Calculated properties

Si(100)-(2×1), with one H on each dimer atom, reaction Si-H* + Zr(NMe2)4 → Si-NMe2* + ZrH(NMe2)3 (ligand's swap with surface hydrogen), 1.18 nm² cell
functional: HSE06-D3(BJ)//r2SCAN+rVV10
remark: its k-points omit Γ, so the gap may be too wide
calculated thin-slab band gap with surface states for the starting surface: 2.12 eV
vacuum-aligned highest occupied eigenvalue of the initial slab: -5.50 eV
vacuum-aligned lowest empty level of the slab before the surface reaction: -3.38 eV
calculated thin-slab band gap with surface states for the product surface after any gaseous product has desorbed: 2.05 eV
post-reaction HOMO level of the slab relative to E_vac (any gaseous by-product removed): -5.17 eV
slab LUMO energy relative to vacuum after the reaction step (any gaseous product removed): -3.12 eV

4H-SiC(0001), with one H on each top Si atom, etch step (*C)3Si• + SF4(g) → (*C)3SiF + SF3(g) (the dangling bond taking F from SF4), 0.98 nm² cell
functional: HSE06-D3(BJ)//r2SCAN+rVV10
remark: a structure isn't fully relaxed; on the hexagonally stacked one of this polytype's two terraces
calculated electronic band gap of the thin slab model at the end of the step, including surface states, with any evolved gas removed: 3.42 eV
E_HOMO of the reacted slab (E_vac = 0, any gas product removed): -6.71 eV
lowest unoccupied energy level of the slab relative to vacuum after the reaction step and removal of any gaseous product: -3.29 eV

(0001)-oriented β-Si3N4 covered by NH2 and NH species at respective areal densities of 6.0 and 6.0 per nm², etch step (*N)SiF3 + H2S(g) → *NH + SiF3(SH)(g) (H2S breaking the last Si-N back bond; once the site has reacted with 2 HF; the site also has a dative bond), in-plane cell area of 1.50 nm²
functional: HSE06-D3(BJ)//r2SCAN+rVV10
remark: the reference surface relaxed to a lower form
calculated electronic band gap of the thin slab prior to the step, with surface states included: 4.61 eV
pre-reaction highest occupied energy level of the slab with respect to vacuum: -5.58 eV
LUMO level of the slab before the etch step (E_vac = 0): -0.98 eV

OH-terminated α-cristobalite SiO2(101) with 4.9 OH nm⁻² as single silanols, reaction O-H* + O-Sn(NMe2)3* → (O)2Sn(NMe2)2* + HNMe2 (later ligand exchange; following O-H* + Sn(NMe2)4 → O-Sn(NMe2)3* + HNMe2; the grafted Sn is bonded to one O of the surface), simulation cell of area 1.63 nm²
functional: HSE06-D3(BJ)//r2SCAN+rVV10
calculated thin-slab band gap with surface states for the starting surface: 4.55 eV
vacuum-aligned highest occupied eigenvalue of the initial slab: -5.78 eV
vacuum-aligned lowest empty level of the slab before the surface reaction: -1.24 eV
calculated thin-slab band gap with surface states for the product surface after any gaseous product has desorbed: 4.42 eV
post-reaction HOMO level of the slab relative to E_vac (any gaseous by-product removed): -6.17 eV
slab LUMO energy relative to vacuum after the reaction step (any gaseous product removed): -1.74 eV